Simulation summary

compound	space group	case	functional	surface energy [J/m2]
KSc3O5	Cmcm	(130) surface	r²SCAN+rVV10	1.04